r2SCAN gives a (0001)-oriented trigonal Al2 Mg1 Si2 surface (P-3m1) a surface formation energy of 0.7 J/m2.
r2SCAN predicts that a (113)-oriented tetragonal In6 La1 Y1 surface (P4/mmm) has a surface formation energy of 0.8 J/m2.
r²SCAN+rVV10 gives the (301) surface of Sc3AuO (I4/mcm) a surface formation energy of 1.9 J/m2.
r2SCAN gives the (311) surface of Y6In2N (Fm-3m) a surface formation energy of 1.2 J/m2.
r2SCAN predicts that a (011)-oriented orthorhombic Ge2 Mn1 Pd3 surface (Pnma) has a surface formation energy of 1.2 J/m2.
r2SCAN predicts that a (13-3)-oriented monoclinic Ge1 N4 Sr4 surface (C2/c) (remark: perhaps lowered by a distortion) has a surface formation energy of 0.8 J/m2.
r²SCAN+rVV10 predicts that a (001)-oriented tetragonal Si1 Te4 Y5 surface (I4/m) has a surface formation energy of 0.6 J/m2.
In experiments on CaF2 (fluorite, Fm-3m), the surface energy is 0.45 J/m² (controlled cleavage). r²SCAN+rVV10 predicts that the (001) face of orthorhombic calcium difluoride (CaF2) (Pnma) has a surface formation energy of 0.8 J/m2.
r²SCAN+rVV10 predicts that the (10-14) surface of MgSb4Se7 (P-3m1) has a surface formation energy of 0.4 J/m2.
r2SCAN predicts that a (100)-oriented tetragonal Cl4 Se1 Tl2 surface (P4/mmm) has a surface formation energy of 0.1 J/m2.
r2SCAN gives a (102)-oriented tetragonal Al1 B1 Cu2 S4 surface (I-4) a surface formation energy of 0.6 J/m2.
r2SCAN gives a (010)-oriented orthorhombic Ag3 Ba3 In1 surface (Cmcm) a surface formation energy of 0.5 J/m2.
r²SCAN+rVV10 gives a (110)-oriented cubic Cd1 O4 Zn3 surface (P-43m) a surface formation energy of 1.2 J/m2.
r2SCAN predicts that the (11-20) face of rhombohedral iridium(VI) oxide (IrO3) (R-3c) has a surface formation energy of 0.9 J/m2.
r2SCAN predicts that a (010)-oriented orthorhombic Cd2 S1 Se2 Zn1 surface (Imm2) has a surface formation energy of 0.4 J/m2.
r2SCAN gives the (001) surface of Ta5GaSn2 (I4/mcm) a surface formation energy of 1.9 J/m2.
r²SCAN+rVV10 gives the (100) surface of CuAu-ordered InAlAs2 (P-4m2) a surface formation energy of 0.8 J/m2.
r2SCAN gives the (11-22) surface of Ba3CrSe5 (P63/mcm) a surface formation energy of 0.5 J/m2.
r2SCAN gives a (101)-oriented tetragonal Al1 Pd1 Sc2 surface (P4/mmm) a surface formation energy of 1.5 J/m2.
r²SCAN+rVV10 predicts that a (111)-oriented monoclinic Cl1 I3 Nb1 surface (C2/m) has a surface formation energy of 0.1 J/m2.
r2SCAN gives a (110)-oriented orthorhombic Au1 Mg6 surface (Cmcm) a surface formation energy of 0.8 J/m2.
r2SCAN predicts that the (111) surface of TiTa4B6 (Cmmm) has a surface formation energy of 3.4 J/m2.
r²SCAN+rVV10 gives a (100)-oriented cubic Ga1 In7 P8 surface (F-43m) a surface formation energy of 1.1 J/m2.
r2SCAN predicts that a (201)-oriented monoclinic C5 Ca4 Ni2 Ru1 surface (C2) (non-spin-polarized) has a surface formation energy of 1.1 J/m2.
r2SCAN predicts that a (21-31)-oriented hexagonal Er5 Hg1 Tl3 surface (P6_3/mcm) has a surface formation energy of 1.2 J/m2.
r²SCAN+rVV10 predicts that a (10-11)-oriented trigonal Au6 Bi2 Ca1 surface (P3m1) has a surface formation energy of 1.0 J/m2.
r2SCAN predicts that a (110)-oriented tetragonal Fe4 Ni5 surface (I4/mmm) has a surface formation energy of 2.6 J/m2.
r2SCAN predicts that the (10-1) surface of Tl2HfTe3 (P21/m) has a surface formation energy of 0.1 J/m2.
r²SCAN+rVV10 gives the (110) surface of Cu2MgSnTe4 (I-42m) (remark: may be polar) a surface formation energy of 0.5 J/m2.
r2SCAN predicts that the (101) surface of MgAg3Al (P21/c) has a surface formation energy of 0.9 J/m2.
r2SCAN gives a (105)-oriented tetragonal Ga5 Mn4 Ru1 surface (P4/mmm) a surface formation energy of 1.1 J/m2.
r²SCAN+rVV10 gives a (012)-oriented triclinic ZnHPO4·H2O surface (P1) a surface formation energy of 0.5 J/m2.